DFT results

When TcAg2Zn in P4/nmm (no spin) is calculated with r²SCAN, the formation energy is -0.03 eV atom⁻¹.
When a (001) slab of V5Pd2Au4 in I4/mmm, no. 139 is calculated with r²SCAN, the surface energy σ is 1.52 J/m².
We ran r2SCAN+rVV10 on Mn2GeSe5 in P21/m, no. 11 and found that its formation energy is -0.55 eV atom⁻¹.
When MgSc2ZrO6 in R3, no. 146 is calculated with HSE, the calculated E_gap is 6.15 eV.
We ran r²SCAN on Sr2Gd2O5 in Pbam, no. 55 and found that its ρ is 6.57 g/cm3, its energy above the convex hull of competing phases is 28 meV/atom and its cohesive energy is 6.23 eV atom⁻¹.
We ran r²SCAN on Cs4Zn3CrO8 in P-4, no. 81 and found that its formation energy is -1.69 eV atom⁻¹.
We ran r²SCAN on Ga6Se in Cmcm and found that its magnetic moment per atom is 0.00 μ_B/atom.
When a (20-21) slab of Sc2BiTe in P-6m2, no. 187 is calculated with r²SCAN, the surface energy σ is 0.84 J/m².
We ran r²SCAN on Nb5Si2 in Cmce, no. 64 and found that its formation energy is -0.51 eV atom⁻¹.
When MgSi(BO3)2 in R-3, no. 148 is calculated with HSE, the calculated min. direct gap is 8.05 eV.
We ran r2SCANh on barium titanium sulfide (BaTiS3) in Cc, no. 9 and found that its formation energy is -1.99 eV atom⁻¹.
When Cs4Au4InBi in I-4 is calculated with HSEsol, the calculated E_gap is 0.19 eV.
We ran r²SCAN on HfZr2C in C2221, no. 20 and found that its magnetic moment per atom is 0.00 μ_B/atom.
We ran HSE on NaMn3AlO8 in P-1, no. 2 and found that its calculated E_gap is 3.47 eV.
When SrZnNiO3 in P21/m is calculated with r2SCAN+U, the formation energy is -1.89 eV atom⁻¹.
We ran r²SCAN on Ba2CoN in I4/mcm and found that its ρ is 5.07 g/cm3, its energy above the convex hull of competing phases is 25 meV/atom, its cohesive energy is 3.81 eV atom⁻¹ and its N(EF) is 0.82 per eV per atom.
We ran r²SCAN on Ti6VMn6Fe2Ga2Si in C2/m, no. 12 and found that its mean atomic volume is 13.9 Å³/atom.
When MgBeTe2 in P63mc is calculated with r2SCAN+rVV10, the mean atomic volume is 25.2 Å³/atom.
When Bi12NiO20 in C2 is calculated with r2SCAN+U, the mean atomic volume is 16.0 Å³/atom.
We ran r²SCAN on Cr5B3 in I4/mcm, no. 140 and found that its formation energy is -0.28 eV atom⁻¹. Measurements on it find a formation enthalpy of -248.9 kJ/mol (tetragonal, 298 K).
When Mo7C2 in Pmma, no. 51 (spin-paired calculation) is calculated with r²SCAN, the mean atomic volume is 13.4 Å³/atom.
We ran r²SCAN on Ba2CaMnSe4 in P21/m and found that its ρ is 4.76 g/cm3, its energy above the convex hull of competing phases is 31 meV/atom and its cohesive energy is 4.44 eV atom⁻¹.
We ran r2SCAN+U on Ac2Mo2O7 in I41/a, no. 88 and found that its maximum local moment m_max is 1.20 μ_B, its μ0M is 0.29 T and its E(lowest non-FM order) − E(FM) is 16 meV per magnetic atom.
We ran r2SCAN+rVV10 on Bi2PtO6 in P321, no. 150 and found that its mean atomic volume is 13.5 Å³/atom.
We ran r²SCAN on La2MnIrN4 in I4/mmm and found that its mean atomic volume is 13.8 Å³/atom.
We ran r2SCAN+rVV10 on CuSb in P4/nmm, no. 129 (spin-paired calculation) and found that its calculated E_gap is 0.00 eV.
We ran r²SCAN on ScNi2Pd4 in Pmma, no. 51 and found that its ρ is 9.86 g/cm3, its energy above the convex hull of competing phases is 39 meV/atom, its cohesive energy is 4.72 eV atom⁻¹ and its N(EF) is 0.60 per eV per atom.
When TlAgBiF6 in Cmmm is calculated with r²SCAN, the magnetic moment per atom is 0.00 μ_B/atom.
We ran r²SCAN on rhombohedral aluminium carbide in R-3m, no. 166 and found that its incompressibility is 171 GPa. Measurements on it find a bulk modulus of 233 GPa.
We ran PBEsol+DMFT at 600 K with a fixed double counting, paramagnetic on ScTiMn4 in R3m, no. 160 (double counting: fixed, bands: pbesol, kelvin: 600) and found that its DMFT-calculated electronic gap of the paramagnet is 0.0 eV, its DFT+DMFT mass enhancement factor is 3.06, its DMFT Sommerfeld coefficient Cel/T per formula unit is 87.1 mJ/(mol K²), its largest persistent on-site moment along one axis in the paramagnetic DMFT solution is 1.70 μ_B and its largest equal-time local moment along one axis in DMFT is 2.67 μ_B.
We ran r²SCAN on GdCu2AlCr8S16 in P-4m2 and found that its mean atomic volume is 18.3 Å³/atom.
We ran r²SCAN on BaNi2Al in Cmmm, no. 65 and found that its formation energy is -0.21 eV atom⁻¹.